First-principles data

At the r2SCAN shifted to the HSE06 gap level, Ba3SnO4 (space group Pmn21) shows a refractive index at long wavelengths of 2.11, an electronic permittivity of 4.46, a refractive index at 589 nm of 2.21, a birefringence at long wavelengths of 0.109, a birefringence at 589 nm of 0.136 and a Abbe number of 14.